First-principles data

Task: estimate the PBEsol result for In segregated to the coincidence interface between Cu(111) and N-terminated wurtzite AlN(0001̄) (one solute atom per 0.72 nm², matched at 13:9 surface cells, rotated by 13.9°, AlN strained by -2.2% and -2.2%) (remark: not checked against measurements; an idealized interface, with no sites tried inside the AlN; the cell's two interfaces act on each other across the thin layer).
Answer: E_seg,min (from a bulk Cu substitutional site, negative if bound) -0.98 eV

Q: What does r²SCAN give for Re segregated at the Σ5 (310)[001] symmetric tilt grain boundary in fcc Cu (substituting on the most open Cu site, one solute atom per 0.81 nm²) (remark: this method missed its lab check)?
A: The ΔE_seg (bulk Cu substitutional reference, negative = exothermic segregation) is -0.39 eV.